formula & symmetry & functional & result \\
\hline
Sc6GeS4 & Cmcm, no. 63 & DFT-r2SCAN & ρ 3.79 g/cc; formation energy ΔEcp relative to the most competing phases 14 meV per atom; cohesion energy 5.38 eV/atom; total density of states (TDOS) at EF 0.48 per eV per atom \\
ordered Hf0.9375Ti0.0625O2 & Cm, no. 8 & DFT-r2SCAN & ρ 11.38 g/cc; formation energy ΔEcp relative to the most competing phases 128 meV per atom; cohesion energy 7.62 eV/atom \\